Calculated properties

Compound; Space group; System; Theory; ΔEf [eV atom⁻¹]; measured
Li2BiCo3O8; P4332, no. 212; spin polarization neglected; r2SCAN+U; -1.5; -
InAlTe3; Cc, no. 9; -; r2SCAN+rVV10; -0.5; -
SrV4S8; R3m, no. 160; -; r2SCAN meta-GGA; -1.2; -
IrVO5; Pnma; -; r2SCAN+U; -1.5; -
Na4Ge2Te5; P-1, no. 2; -; r2SCAN meta-GGA; -0.7; -
Y2O2Se; I4/mmm, no. 139; -; r2SCAN+rVV10; -3.4; -
K4ZnBi2; R-3m, no. 166; -; r2SCAN+rVV10; -0.5; -
MgGa; I41/a, no. 88; -; r2SCAN meta-GGA; -0.2; formation enthalpy = -26 kJ/mol (referred to solid Mg and solid Ga)
GdPt3; Pm-3m, no. 221; -; r2SCAN meta-GGA; -1.0; -
Mg3ZnO4; Pm-3m, no. 221; -; r2SCAN+rVV10; -2.7; -
Fe3Co7; C2/m, no. 12; -; r2SCAN meta-GGA; -0.1; -
SnTe2; P-3m1; -; vdW-DF3-opt2; -0.1; -
Sc5O; C2/c; -; r2SCAN meta-GGA; -1.0; -
SiNCl; Pca21, no. 29; -; r2SCAN+D4; -1.4; -
zinc blende BeO; -; -; r2SCAN meta-GGA; -3.0; BeO (hexagonal, P63mc): formation enthalpy = -3.166 eV/atom (293 K)
Mn7F16; R-3, no. 148; -; r2SCAN meta-GGA; -2.9; -
KTlBr4; Pnna, no. 52; -; HSE06 hybrid DFT; -1.1; -
Pd5Se4; P21/c, no. 14; -; r2SCAN meta-GGA; -0.3; -
CsPO2F2; Pnma; -; r2SCAN meta-GGA; -2.7; -
BiMg2FeO6; R3, no. 146; -; r2SCAN+U; -2.0; -
Ba4Ta2O9; P-62m; -; r2SCANh; -3.2; -
NaAlPH; P3m1, no. 156; -; r2SCAN+rVV10; -0.6; -
Ca3Ag4; R-3; -; DFT (PBEsol); -0.3; -
CaTi4Rh5; P4/mmm, no. 123; -; r2SCAN meta-GGA; -0.8; -